We ran PET-OMAD-S (machine-learned potential) on monoclinic Nb₃CN₂ (C2/m, No. 12) ((001)-plane biaxial strain: -2.25%) and found that its E_strained − E_unstrained is 17.65 meV/atom and its mean in-plane stress σ∥ (positive = tensile) is -11.15 GPa.
When rhombohedral InAl₃O₆ (R3, No. 146) ((0001)-plane biaxial strain: +1.6%) is calculated with PBEsol, the E_strained − E_unstrained is 7.091 meV/atom and the mean in-plane stress σ∥ (positive = tensile) is 7.615 GPa.
We ran PET-MAD-S 1.6 (machine-learned potential) on tetragonal NbP (I4₁md, No. 109) ((100)-plane biaxial strain: +0.75%) and found that its E_strained − E_unstrained is 1.599 meV/atom and its mean in-plane stress σ∥ (positive = tensile) is 2.105 GPa.
We ran r2SCAN on monoclinic InGa₆AlN₈ (Pm, No. 6) ((010)-plane biaxial strain: +0.5%) and found that its E_strained − E_unstrained is 0.715 meV/atom and its mean in-plane stress σ∥ (positive = tensile) is 1.925 GPa.
We ran CHGNet 0.3.0 (machine-learned potential) on monoclinic Ag₂PdSn (Pm, No. 6) ((100)-plane biaxial strain: -1.5%) (remark: doubtful: it relaxed to a cell whose proportions differ from the given one's by over 8%) and found that its E_strained − E_unstrained is 1.766 meV/atom and its mean in-plane stress σ∥ (positive = tensile) is -0.953 GPa.
We ran PET-OMat-S (machine-learned potential) on MoSiC2 (P3m1) (+2.4% biaxial strain in the (0001) plane, other dimensions held) and found that its E_strained − E_unstrained is 16.71 meV/atom and its mean in-plane stress σ∥ (positive = tensile) is 8.835 GPa.
We ran rigid-ion Morse (force field) on monoclinic ScAlSi₂O₇ (C2, No. 5) ((100)-plane biaxial strain: +0.75%) and found that its E_strained − E_unstrained is 1.089 meV/atom and its mean in-plane stress σ∥ (positive = tensile) is 2.166 GPa.
We ran r2SCAN on monoclinic InScAl₂O₆ (P2₁/c, No. 14) ((001)-plane biaxial strain: -0.5%) and found that its E_strained − E_unstrained is 0.506 meV/atom and its mean in-plane stress σ∥ (positive = tensile) is -1.512 GPa.
We ran r2SCAN on orthorhombic WMoO₅ (Amm2, No. 38) ((001)-plane biaxial strain: +3.6%) (remark: doubtful) and found that its E_strained − E_unstrained is 52.12 meV/atom.
We ran MACE-MPA-0+D3(BJ) (machine-learned potential) on Mg3CdO4 (Pm-3m) (-1.5% biaxial strain in the (111) plane) and found that its E_strained − E_unstrained is 4.799 meV/atom and its mean in-plane stress σ∥ (positive = tensile) is -4.938 GPa.
We ran PBE on tetragonal InGaN₂ (P4̄m2, No. 115) (-1% uniaxial strain parallel to [100]) and found that its E_strained − E_unstrained is 0.872 meV/atom and its longitudinal stress in uniaxial tension (+) or compression (−) is -1.979 GPa.
We ran MACE-MPA-0 (machine-learned potential) on trigonal CaCd₂As₂ (P3̄m1, No. 164) (+3% biaxial strain in (0001), no Poisson relaxation) and found that its E_strained − E_unstrained is 16.83 meV/atom and its mean in-plane stress σ∥ (positive = tensile) is 3.360 GPa.
When rhombohedral GaS (R3̄m, No. 166) (-3% strain along the [11̄00] axis, no transverse cell relaxation) is calculated with rev-vdW-DF2 (remark: doubtful: it includes the strain energy of another functional's geometry), the E_strained − E_unstrained is 6.918 meV/atom.
When cubic Mo₆CoIr (Pm3̄, No. 200) ((111)-plane biaxial strain: +0.75%) is calculated with PET-OMat-S (machine-learned potential), the E_strained − E_unstrained is 1.790 meV/atom and the mean in-plane stress σ∥ (positive = tensile) is 2.510 GPa.
We ran PET-MAD-S 1.6+D3(BJ) (machine-learned potential) on trigonal SnSiC₂ (P3m1, No. 156) (-1% uniaxial strain parallel to [0001]) and found that its E_strained − E_unstrained is 1.652 meV/atom and its longitudinal stress in uniaxial tension (+) or compression (−) is -4.140 GPa.
When trigonal TiO₂ (P3₂21, No. 154) ((0001)-plane biaxial strain: +2.4%) is calculated with PET-OMAD-S (machine-learned potential), the E_strained − E_unstrained is 4.654 meV/atom and the mean in-plane stress σ∥ (positive = tensile) is 1.663 GPa.